Relaxed structures from a DFT study of these cases:
- a layer of atomic O on the Mo/Si-terminated tetragonal MoSi2(110) surface; 9.3 O atoms/nm²
- subsurface interstitial O under the Mo/Si-terminated tetragonal MoSi2(110) surface
- inward diffusion of O at the Mo/Si-terminated tetragonal MoSi2(110) surface
- outward diffusion of O at the Mo/Si-terminated tetragonal MoSi2(110) surface
- the transition state for diffusion of O into the Mo/Si-terminated tetragonal MoSi2(110) surface

They can include metastable forms, forms that only their symmetry keeps from distorting, and reference structures, such as a clean host or a free molecule. Many lattices were held, and may come from another functional. Learned potentials proposed many of the starting structures, and made any amorphous part.

A slab (18 Mo, 5 O and 36 Si atoms), relaxed in rev-vdW-DF2 with the first 18 atoms held:
59
Lattice="7.8727 0 0 -3.9298 6.8142 0 0 0 24.9" pbc="T T F"
Si -0.647 1.121 5.5
Mo 1.969 1.136 5.5
Si 4.585 1.15 5.5
Mo -1.965 3.407 5.5
Si 0.651 3.421 5.5
Si 3.292 3.393 5.5
Si -3.283 5.693 5.5
Si -0.642 5.664 5.5
Mo 1.974 5.678 5.5
Mo 0 0 7.773
Si 2.616 0.014 7.773
Si -1.318 2.286 7.773
Si 1.322 2.257 7.773
Mo 3.938 2.271 7.773
Si -2.612 4.529 7.773
Mo 0.004 4.543 7.773
Si 2.62 4.557 7.773
Si 1.327 6.8 7.773
Mo 1.969 1.137 10.032
Si 4.587 1.147 10.048
Mo -1.965 3.407 10.036
Si 0.655 3.416 10.047
Si 3.29 3.399 10.047
Mo 1.973 5.677 10.031
Si -0.65 1.127 10.051
Si -3.28 5.689 10.058
Si -0.643 5.664 10.056
Si 2.612 0.013 12.312
Mo 7.868 0.002 12.301
Si -1.305 2.284 12.341
Si 1.31 2.273 12.328
Mo 3.943 2.274 12.295
Si -2.607 4.521 12.346
Mo 0.013 4.541 12.305
Si 2.627 4.547 12.323
Si 1.335 6.809 12.307
Mo 1.968 1.125 14.507
Si 4.584 1.194 14.541
Si -0.62 5.666 14.536
Si 3.242 3.347 14.645
Mo 5.882 3.423 14.578
Si -3.265 5.675 14.56
Mo 2.009 5.683 14.551
Si -0.618 1.172 14.67
Si 0.649 3.394 14.758
Si 5.273 0.208 16.61
Si -1.333 6.801 16.655
Mo 0.026 0.088 16.824
Mo 0.092 4.733 16.777
Si 2.902 4.712 16.781
Mo 3.848 2.219 16.906
Si -2.446 4.506 16.917
O -0.528 1.349 18.168
O 1.852 4.777 18.229
Si -0.904 2.964 18.341
O 5.315 3.311 18.333
O 2.617 2.244 18.612
Si 1.376 3.239 18.661
O 0.105 3.224 19.731

A slab (18 Mo, 5 O and 36 Si atoms), relaxed in rev-vdW-DF2 with the first 18 atoms held:
59
Lattice="7.8727 0 0 -3.9298 6.8142 0 0 0 24.9" pbc="T T F"
Si -0.647 1.121 5.5
Mo 1.969 1.136 5.5
Si 4.585 1.15 5.5
Mo -1.965 3.407 5.5
Si 0.651 3.421 5.5
Si 3.292 3.393 5.5
Si -3.283 5.693 5.5
Si -0.642 5.664 5.5
Mo 1.974 5.678 5.5
Mo 0 0 7.773
Si 2.616 0.014 7.773
Si -1.318 2.286 7.773
Si 1.322 2.257 7.773
Mo 3.938 2.271 7.773
Si -2.612 4.529 7.773
Mo 0.004 4.543 7.773
Si 2.62 4.557 7.773
Si 1.327 6.8 7.773
Mo 1.966 1.134 10.031
Si 7.223 1.126 10.048
Mo -1.961 3.409 10.033
Si 0.656 3.417 10.045
Mo 1.974 5.678 10.033
Si 4.586 1.147 10.052
Si 3.291 3.398 10.052
Si -3.281 5.689 10.055
Si -0.644 5.666 10.054
Si 2.616 0.016 12.321
Mo 7.862 0.002 12.306
Si -1.31 2.281 12.329
Si 1.315 2.27 12.32
Mo 3.941 2.274 12.291
Mo 0.017 4.541 12.306
Si 5.259 4.52 12.338
Si 2.621 4.552 12.331
Si 1.331 6.806 12.319
Mo 1.997 1.118 14.501
Mo 5.867 3.422 14.544
Si -0.639 5.67 14.537
Si -0.594 1.154 14.632
Si 4.611 1.208 14.581
Si 3.242 3.353 14.649
Mo 1.993 5.689 14.597
Si 4.601 5.666 14.566
Si 0.618 3.375 14.691
Si 5.14 0.126 16.681
Mo 0.023 4.654 16.737
Si -1.35 6.792 16.72
Si 2.82 4.637 16.8
Mo -3.801 6.801 16.752
Si -2.487 4.545 16.864
Mo 3.767 2.252 17.012
O 6.331 0.923 17.705
Si -0.971 2.575 17.841
O 1.641 4.341 18.126
O 5.391 3.299 18.196
Si 1.708 2.629 18.298
O 0.261 2.146 18.966
O 3.111 2.238 18.999

A slab (18 Mo, 5 O and 36 Si atoms), relaxed in rev-vdW-DF2 with the first 18 atoms held:
59
Lattice="7.8727 0 0 -3.9298 6.8142 0 0 0 24.9" pbc="T T F"
Si -0.647 1.121 5.5
Mo 1.969 1.136 5.5
Si 4.585 1.15 5.5
Mo -1.965 3.407 5.5
Si 0.651 3.421 5.5
Si 3.292 3.393 5.5
Si -3.283 5.693 5.5
Si -0.642 5.664 5.5
Mo 1.974 5.678 5.5
Mo 0 0 7.773
Si 2.616 0.014 7.773
Si -1.318 2.286 7.773
Si 1.322 2.257 7.773
Mo 3.938 2.271 7.773
Si -2.612 4.529 7.773
Mo 0.004 4.543 7.773
Si 2.62 4.557 7.773
Si 1.327 6.8 7.773
Mo 1.967 1.135 10.036
Si 4.587 1.149 10.046
Si 7.223 1.125 10.049
Mo -1.961 3.409 10.041
Si 0.653 3.417 10.04
Si 3.292 3.396 10.044
Mo 1.972 5.678 10.036
Si -3.282 5.692 10.055
Si -0.644 5.664 10.051
Si 2.612 0.023 12.32
Mo 7.863 0.001 12.316
Si -1.312 2.281 12.342
Si 1.313 2.267 12.312
Mo 3.944 2.275 12.294
Mo 0.012 4.539 12.317
Si 2.626 4.548 12.311
Si 5.262 4.518 12.333
Si 1.331 6.804 12.308
Mo 1.976 1.128 14.517
Si -0.667 5.673 14.525
Si 4.599 1.189 14.56
Si 3.27 3.353 14.623
Mo 5.887 3.405 14.608
Mo 2.007 5.667 14.576
Si 4.591 5.685 14.569
Si -0.611 1.142 14.672
Si 0.645 3.4 14.672
Si 1.15 6.779 16.619
Si 2.572 0.029 16.714
Mo -0.026 4.67 16.734
Si 2.746 4.558 16.794
Mo -3.904 6.795 16.832
Mo 3.949 2.243 16.893
Si -2.534 4.673 16.855
Si -1.14 2.575 17.4
O 5.946 1.013 17.666
Si 1.853 2.429 18.038
O 0.338 1.694 18.109
O 5.309 3.417 18.119
O 1.561 4.112 18.086
O 3.07 1.937 18.951

A slab (18 Mo, 5 O and 36 Si atoms), relaxed in rev-vdW-DF2 with the first 18 atoms held:
59
Lattice="7.8727 0 0 -3.9298 6.8142 0 0 0 24.9" pbc="T T F"
Si -0.647 1.121 5.5
Mo 1.969 1.136 5.5
Si 4.585 1.15 5.5
Mo -1.965 3.407 5.5
Si 0.651 3.421 5.5
Si 3.292 3.393 5.5
Si -3.283 5.693 5.5
Si -0.642 5.664 5.5
Mo 1.974 5.678 5.5
Mo 0 0 7.773
Si 2.616 0.014 7.773
Si -1.318 2.286 7.773
Si 1.322 2.257 7.773
Mo 3.938 2.271 7.773
Si -2.612 4.529 7.773
Mo 0.004 4.543 7.773
Si 2.62 4.557 7.773
Si 1.327 6.8 7.773
Mo 1.968 1.14 10.033
Si 0.649 3.424 10.028
Mo 5.897 3.401 10.044
Si -3.281 5.689 10.044
Mo 1.982 5.687 10.03
Si 4.588 1.149 10.05
Si 7.218 1.13 10.062
Si 3.292 3.394 10.05
Si -0.649 5.672 10.064
Mo -0.016 4.587 12.229
Si 1.319 2.267 12.255
Mo 3.955 2.282 12.343
Si -2.6 4.531 12.346
Si 2.621 4.555 12.289
Si -1.317 6.81 12.335
Si 1.314 6.794 12.329
Mo 3.92 6.808 12.321
Si -1.27 2.313 12.379
Mo 2.02 1.081 14.524
O 1.522 3.336 14.488
Si 7.157 1.019 14.568
Si 4.601 1.139 14.635
Si 3.369 3.4 14.618
Si -0.648 5.639 14.611
Mo 1.919 5.578 14.608
Si -3.278 5.688 14.609
Mo -1.923 3.392 14.663
Si 0.32 2.928 15.587
Mo 3.809 2.295 16.751
Mo 3.767 6.77 16.751
Si 5.158 0.022 16.893
Si 2.379 0.054 16.897
Si 5.055 4.619 16.938
Mo -0.214 4.783 16.978
Si 2.539 4.625 17.072
Si 6.207 2.342 17.388
Si 1.161 2.454 17.747
O 2.398 1.389 18.18
O -1.793 3.895 18.238
O -0.289 1.712 18.294
O 1.444 4.006 18.398

A slab (18 Mo, 5 O and 36 Si atoms), relaxed in rev-vdW-DF2 with the first 18 atoms held:
59
Lattice="7.8727 0 0 -3.9298 6.8142 0 0 0 24.9" pbc="T T F"
Si -0.647 1.121 5.5
Mo 1.969 1.136 5.5
Si 4.585 1.15 5.5
Mo -1.965 3.407 5.5
Si 0.651 3.421 5.5
Si 3.292 3.393 5.5
Si -3.283 5.693 5.5
Si -0.642 5.664 5.5
Mo 1.974 5.678 5.5
Mo 0 0 7.773
Si 2.616 0.014 7.773
Si -1.318 2.286 7.773
Si 1.322 2.257 7.773
Mo 3.938 2.271 7.773
Si -2.612 4.529 7.773
Mo 0.004 4.543 7.773
Si 2.62 4.557 7.773
Si 1.327 6.8 7.773
Mo 1.968 1.135 10.037
Si 4.586 1.145 10.039
Si 0.648 3.415 10.045
Si 3.294 3.389 10.043
Mo 5.904 3.405 10.04
Mo 1.977 5.683 10.034
Si -0.645 1.127 10.055
Si -3.278 5.695 10.054
Si -0.65 5.669 10.054
Mo 0.011 0.011 12.33
Si 1.317 2.261 12.327
Mo 3.932 2.255 12.305
Si 6.553 2.271 12.339
Si -2.613 4.534 12.325
Mo -0.003 4.542 12.297
Si 2.604 4.556 12.261
Si 1.33 6.804 12.319
Si 2.619 0.028 12.362
Si 3.358 3.483 14.415
Mo -1.98 3.442 14.525
Mo 1.975 5.619 14.499
Mo 2.004 1.134 14.646
Si 4.704 1.109 14.634
Si 0.562 3.408 14.584
Si -3.274 5.695 14.624
Si -0.629 5.684 14.578
Si -0.644 1.134 14.706
O 2.854 2.823 16.035
Si 2.443 4.38 16.841
Mo -0.103 4.484 16.794
Mo 3.818 6.624 16.798
Si 5.266 4.396 16.931
Si 1.279 6.495 16.89
Si -1.464 6.628 16.866
Mo 4.434 1.913 17.003
Si 1.074 1.752 18.005
O 1.469 3.444 17.963
O 2.664 1.092 18.151
O -1.445 4.016 18.381
Si 6.332 2.294 18.452
O -0.109 1.84 19.232
